Q: What does r2SCAN give for an O vacancy in the interface region of SiO₂ on Si(001), model 3 (5.7 Å into the amorphous SiO2 from interface 1, total charge 0, reaction: Si-Si + NH3 → Si-NH2 + H-Si) (remark: one path at one site in one model; an end point may not be fully relaxed; may include a change elsewhere in the stack; the path dips below its start; not checked against measurements)?
A: The energy of the initial state relative to the neutral site alone and NH3 in the gas is -0.39 eV.